crystal & symmetry & system & method & remark & result \\
\hline
Fe1 Te1 & P6$_3$/mmc, #194 & - & PBEsol+DMFT & - & largest screened d-shell local moment in the paramagnetic phase 2.138 μB; max. d-shell μ$_{inst}$ 2.509 μB \\
Ca1 P2 Ru2 & I4/mmm, #139 & on the lattice of CaCo2P2 & PBEsol+DMFT & - & largest screened d-shell local moment in the paramagnetic phase 0.050 μB; max. d-shell μ$_{inst}$ 1.392 μB; mass enhancement factor 1.072 \\
B4 Co4 Mn1 Ni3 & Amm2, #38 & - & PBEsol+DMFT & - & largest screened d-shell local moment in the paramagnetic phase 2.732 μB; max. d-shell μ$_{inst}$ 3.102 μB \\
ZrWTiN2 & Cc & - & PBEsol+DMFT & - & largest screened d-shell local moment in the paramagnetic phase 0.000 μB; max. d-shell μ$_{inst}$ 1.477 μB; mass enhancement factor 1.064 \\
Cr2 F2 O1 Se2 Sr2 & I4/mmm, #139 & at 12 GPa & PBEsol+DMFT & - & largest screened d-shell local moment in the paramagnetic phase 3.797 μB; max. d-shell μ$_{inst}$ 3.877 μB \\
H1 Nb2 & C222, #21 & - & PBEsol+DMFT & - & largest screened d-shell local moment in the paramagnetic phase 0.074 μB; max. d-shell μ$_{inst}$ 1.728 μB; mass enhancement factor 1.106 \\
N4 Nb2 W1 Zr1 & P3m1, #156 & - & PBEsol+DMFT & - & largest screened d-shell local moment in the paramagnetic phase 0.071 μB; max. d-shell μ$_{inst}$ 1.576 μB; mass enhancement factor 1.024 \\
Sr2CuO4 & I4/mmm & at 8 GPa & PBEsol+DMFT & - & largest screened d-shell local moment in the paramagnetic phase 0.050 μB; max. d-shell μ$_{inst}$ 0.935 μB; mass enhancement factor 1.093 \\
B4 Rh2 Ta1 & Immm, #71 & - & PBEsol+DMFT & - & largest screened d-shell local moment in the paramagnetic phase 0.042 μB; max. d-shell μ$_{inst}$ 1.259 μB; mass enhancement factor 1.053 \\
F4 Rb2 V1 & I4/mmm, #139 & -0.5% biaxial strain in the (001) plane & PBEsol+DMFT & - & largest screened d-shell local moment in the paramagnetic phase 2.982 μB; max. d-shell μ$_{inst}$ 3.011 μB \\
FeSe & P63/mmc & - & PBEsol+DMFT & - & largest screened d-shell local moment in the paramagnetic phase 1.411 μB; max. d-shell μ$_{inst}$ 2.146 μB; mass enhancement factor 2.981 \\
Mo1 W3 & Immm, #71 & -2% biaxial strain in the (010) plane & PBEsol+DMFT & - & largest screened d-shell local moment in the paramagnetic phase 0.000 μB; max. d-shell μ$_{inst}$ 1.709 μB; mass enhancement factor 1.025 \\
Ga2 In6 Mn1 & P$\bar{6}$2m, #189 & - & PBEsol+DMFT & - & largest screened d-shell local moment in the paramagnetic phase 3.351 μB; max. d-shell μ$_{inst}$ 3.504 μB \\
LaNi2PO & Cmcm & - & PBEsol+DMFT & - & largest screened d-shell local moment in the paramagnetic phase 0.103 μB; max. d-shell μ$_{inst}$ 1.016 μB; mass enhancement factor 1.384 \\
Au1 Cu1 Ge1 Mn1 Se4 & I$\bar{4}$, #82 & - & PBEsol+DMFT & - & largest screened d-shell local moment in the paramagnetic phase 4.483 μB; max. d-shell μ$_{inst}$ 4.528 μB \\
Al3 Ir4 Mo1 & P4/mmm, #123 & - & PBEsol+DMFT & - & largest screened d-shell local moment in the paramagnetic phase 0.472 μB; max. d-shell μ$_{inst}$ 1.825 μB; mass enhancement factor 1.202 \\
Cd3 Mn1 O4 & Pmmm, #47 & - & PBEsol+DMFT & not the ground state & largest screened d-shell local moment in the paramagnetic phase 4.859 μB; max. d-shell μ$_{inst}$ 4.873 μB \\
gamma TiAl & - & - & PBEsol+DMFT & - & largest screened d-shell local moment in the paramagnetic phase 0.296 μB; max. d-shell μ$_{inst}$ 1.660 μB; mass enhancement factor 1.304 \\
Cl6 Cs2 Ru1 & Fm$\bar{3}$m, #225 & - & PBEsol+DMFT & - & largest screened d-shell local moment in the paramagnetic phase 1.757 μB; max. d-shell μ$_{inst}$ 2.135 μB \\
Fe1 Ge2 & I4/mcm, #140 & - & PBEsol+DMFT & - & largest screened d-shell local moment in the paramagnetic phase 0.930 μB; max. d-shell μ$_{inst}$ 1.900 μB; mass enhancement factor 2.591 \\
NbO & Pm-3m & at 2.5 GPa & PBEsol+DMFT & - & largest screened d-shell local moment in the paramagnetic phase 0.096 μB; max. d-shell μ$_{inst}$ 1.579 μB; mass enhancement factor 1.125 \\